{"formula": "monoclinic BiSe4Te", "sg": "P2/m, no. 10", "xc": "DFT (LDA)", "average volume per atom [Å³/atom]": 26}